crystal & symmetry & case & functional & result \\
\hline
orthorhombic NiGaF$_5$ & Immm & - & r2SCANh & calculated band gap 4.5 eV \\
C14H12Br4 & P-1 & at 0.5 GPa & PBEsol0 & calculated smallest direct gap 4.324 eV \\